Calculated properties

zinc-blende GeC (F-43m) by DFT-PBEsol => volume 12 Å³ per atom
BaScO₂I (Cmcm) by SevenNet-l3i5+D3(BJ) (machine-learned potential) => volume 24 Å³ per atom